r²SCAN+rVV10 gives SiMe3(NHSiMe3) adsorbed on bare wurtzite ZnO(10-10) (coverage 0.54 × 10¹⁴ cm⁻², molecular state) (remark: at best metastable, as a reacted form is lower in r2SCAN+rVV10) a length of the shortest adsorbate-to-surface N-Zn bond of 2.13 Å, a N-H(ads)···O hydrogen bond length (shortest, H···O) of 1.95 Å, a largest change in Si–N bond distance upon adsorption of 0.073 Å, a largest change in N–H bond distance upon adsorption of 0.031 Å and a largest change in Si–C bond distance upon adsorption of -0.010 Å.